Computed values

orthorhombic Sc3CuC4 (space group No. 71)
functional: DFT-r2SCAN
energy of formation: -0.44 eV/atom

trigonal Na2SnTeO6 (space group No. 163)
functional: DFT-r2SCAN
energy of formation: -1.65 eV/atom

trigonal NiMn2O6 (space group No. 162)
functional: r²SCAN+U+rVV10
energy of formation: -1.39 eV/atom

rhombohedral Y8NiSe4S3 (space group No. 166)
functional: DFT-r2SCAN
energy of formation: -1.94 eV/atom